First-principles data

At the r2SCAN meta-GGA level, the vacancy–hydrogen complex (V$_{\mathrm{C}}$–H$_{\mathrm{i}}$) in 4H-SiC (C_h site, net magnetic moment 0 μB at q = +3 and 1 μB at q = +2, not the lowest-energy form but a metastable one at q = +3) (remark: one charge is never the lowest (negative U); one vibration describes it poorly; such values missed their lab check) shows a mean number of phonons emitted (Huang–Rhys factor) on relaxing in charge state +3 from the charge +2 geometry of 9.7, an effective phonon energy ħΩ in charge state +3, along the +3/+2 configuration coordinate of 58 meV, a mean number of phonons emitted (Huang–Rhys factor) on relaxing in charge state +2 from the charge +3 geometry of 5.7 and an effective phonon energy ħΩ in charge state +2, along the +3/+2 configuration coordinate of 132 meV.